DFT results

[a learned potential, on a structure that the potential relaxed and DFT didn't] RuZn2 (I4/mmm): MLIP-relaxed volume (no DFT relaxation) = 13.67 A^3/atom, formation energy from a machine-learning potential on its own relaxed structure without DFT relaxation = 0.008 eV atom⁻¹, energy relative to competing phases from a machine-learning potential, on a geometry optimized with the potential but not with DFT = 149 meV atom⁻¹
[r2SCAN+rVV10] K2Al2As2O7 (#164): net spin moment = 0.00 μ_B/atom
[r2SCAN+rVV10] Tl2Ba3I8 (#5): modulus of elasticity in shear = 7.8 GPa, Young's modulus = 20.7 GPa
[r2SCAN] Rh4Ir3P4 (#187): net spin moment = 0.00 μ_B/atom